DFT results

r2SCAN+rVV10 gives MgCd2S3 (space group Cmc21) a calculated density of 3.97 g cm⁻³, a signed distance to the hull of all other phases (positive above) of 16 meV/atom and a cohesive energy of 3.35 eV atom⁻¹. revTPSS gives Ga3 Y4 Zn1 (space group Imm2) a calculated density of 5.60 g cm⁻³ and a density of states at the Fermi level of 0.99 per eV per atom. r2SCAN meta-GGA predicts that As3 In5 S3 (space group Pmm2) has a calculated density of 4.72 g cm⁻³, a signed distance to the hull of all other phases (positive above) of 43 meV/atom and a cohesive energy of 3.20 eV atom⁻¹. r2SCAN meta-GGA gives Ge1 Mn1 (space group P213) a calculated density of 7.40 g cm⁻³, a signed distance to the hull of all other phases (positive above) of 88 meV/atom, a cohesive energy of 3.62 eV atom⁻¹ and a density of states at the Fermi level of 0.41 per eV per atom. r2SCAN meta-GGA gives Ag5 Cl12 In2 (space group C2/m) a calculated density of 4.25 g cm⁻³, a signed distance to the hull of all other phases (positive above) of 26 meV/atom, a cohesive energy of 2.76 eV atom⁻¹ and a density of states at the Fermi level of 0.09 per eV per atom. r2SCAN meta-GGA gives SrAu2GeSe4 (space group I222) a calculated density of 6.60 g cm⁻³, a signed distance to the hull of all other phases (positive above) of 15 meV/atom and a cohesive energy of 3.56 eV atom⁻¹. r2SCAN meta-GGA gives Ce2 Co1 Si2 (space group C2/m) a calculated density of 6.52 g cm⁻³, a signed distance to the hull of all other phases (positive above) of 59 meV/atom, a cohesive energy of 5.03 eV atom⁻¹ and a density of states at the Fermi level of 1.18 per eV per atom. r2SCAN meta-GGA gives Hf3ZrO8 (space group P2) a calculated density of 8.48 g cm⁻³, a signed distance to the hull of all other phases (positive above) of 31 meV/atom and a cohesive energy of 7.71 eV atom⁻¹.